First-principles data

Q: What does HSE06 give for diffusion of Zn-site Al via Zn vacancies in zinc-blende ZnS (singly negative) (remark: this method missed its lab check)?
A: The activation energy for 3D migration is 1.51 eV.

Task: estimate the r2SCAN result for a neutral Se monovacancy (VSe) in manganese niobium selenide (MnNb3Se6) (space group P6_322) (Se-rich growth conditions).
Answer: ΔEf 3.4 eV

Task: estimate the r2SCAN+rVV10 with HSE06 band edges result for As vacancy in SrLaAsSe (space group R3m) (remark: further charges may be stable).
Answer: ZPL energy for electron capture by the +3 charge state 1.11 eV, relaxation energy E_rel (electron capture, initial charge +3) 0.35 eV, average phonon energy ⟨ħω⟩ for electron trapping at a defect of charge +3 16 meV, lower limit of the Huang-Rhys parameter for electron capture at q = +3 21.6, classical CC-diagram barrier to nonradiative electron trapping by a defect of charge +3 0.41 eV and photoluminescence peak energy for radiative recombination of a conduction-band electron with the defect in charge state +3 0.76 eV

Task: estimate the r2SCAN with HSE06 band edges result for substitutional Cr on the Al site (CrAl) in monoclinic SrAl2O4 (position 2a, x/a = 0.22, y/b = 0.32, z/c = 0.71).
Answer: luminescence band width at 300 K for capture of a hole by the defect with charge 0 0.83 eV

Task: estimate the HSE06 result for the (0001) surface of BN (space group P63/mmc) (ending in BN over BN, from the bulk band edges).
Answer: ionisation energy 6.2 eV

Task: estimate the HSE06 result for La on Al's site next to a vacancy of Al in α-Al2O3 (space group R-3c) (remark: La_Al–v_Al(+2) can rearrange into a lower defect; the host may rearrange around La_Al–v_Al(+2); La_Al–v_Al can rearrange into a lower defect).
Answer: metastable transition level ε(2+/+) measured from the VBM 1.19 eV and metastable transition level ε(2+/+) measured down from the CBM 6.91 eV

Q: What does r2SCAN+U give for a neutral O vacancy in LaNiO2 (space group P4/mmm) (O-rich)?
A: The formation energy without structural relaxation is 5.61 eV and the total moment difference (final − initial) is 0.0 μB.

Q: What does DD-RSH-CAM give for a Na self-interstitial (Na_i) in sodium erbium sulfide (NaErS2) (space group R-3m) (remark: 4f levels left out)?
A: The transition level ε(+/0) measured from the VBM is 3.88 eV and the transition level ε(+/0) measured down from the CBM is 0.05 eV.